At the DFT-PBEsol level, PbZnSn2Sb4 in I-4 (at 4.5 GPa) shows a DOS near E_F (about ±0.2 eV) of 0.525 states/eV per atom.
According to DFT-r2SCAN, hexagonal Sr3Ca3As4P2 in P-62m, no. 189 has a formation energy per atom of -1.28 eV atom⁻¹.
At the HSE03 level, hexagonal Ti2CuAg3 in P-6m2, no. 187 (+1.5% biaxial strain in the (11-20) plane, other dimensions held) shows a computed energy band gap of 0.00 eV.
At the DFT-HSE06 level, cubic CaLaAgGa in F-43m, no. 216 (remark: without LO-TO splitting) shows a top zone-centre optical mode of 170 cm-1.
At the DFT-PBEsol level, cubic double perovskite Ba2BiTaO6 shows a V/N of 15.8 A^3/atom.
At the DFT (LDA) level, orthorhombic As4Se3 in Pnma, no. 62 shows a V/N of 24.9 A^3/atom.
At the DFT-r2SCAN level, Ru4NiRh3P4 in P-43m shows a formation energy per atom of -0.60 eV atom⁻¹.
At the PET-MAD-S 1.6 (machine-learned potential) level, tetragonal Ca3AlN3 in P4/mmm, no. 123 shows a C44 of 36.33 GPa, a ν (Hill average) of 0.260, a longitudinal wave velocity of the polycrystalline aggregate of 6.935 km s⁻¹, a S-wave velocity of the polycrystalline material of 3.948 km s⁻¹ and a θ_D from the mean sound velocity of 516.9 K.
According to DFT-r2SCAN, cubic In4AsBi3 in P-43m, no. 215 (on the lattice of Ga4AsBi3) has a DOS near E_F (about ±0.2 eV) of 0.014 states/eV per atom.
At the DFT-r2SCAN level, RbHS in Cmcm (at 4.5 GPa) shows a lowest optical phonon frequency at Γ (imaginary shown as negative) of 52.50 cm-1, a one-third of the trace of the high-frequency dielectric tensor of 3.199 and an isotropically averaged refractive index n(λ → ∞) of 1.789.
According to DFT-PBEsol, LuGa4AlP6 in P3m1 has a one-third of the trace of the high-frequency dielectric tensor of 10.22 and an isotropically averaged refractive index n(λ → ∞) of 3.198.
At the DFT-HSE06 level, cubic Pd7Ni in Fm-3m, no. 225 shows a computed energy band gap of 0.00 eV.